Formula; Case; Theory; Remark; Binding energy Eb of the molybdenum 3d5/2 level with respect to the Fermi energy after calibration to one experimental line [eV]; Mo 3d5/2 relative binding energy (substrate line set to zero) [eV]; Mo 3d5/2 initial-state shift vs. the substrate line [eV]; Final-state relaxation term in BE(Mo 3d5/2) − BE(substrate Mo 3d5/2) [eV]
clean Mo(110) surface; "surface Mo atom (bonded to 10 Mo, and to C and O of the adsorbate; level with the adsorbate-free surface's top heavy atom; one of 6 alike) beside the adsorbed product of the step Mo(CO)6 → Mo(CO)5* + CO*, coverage 0.89 per nm²"; r²SCAN ΔSCF on r²SCAN+rVV10 geometries; "its lab check passed, but had no case like this; the product may have lower forms"; 227.81; -0.08; 0.05; -0.13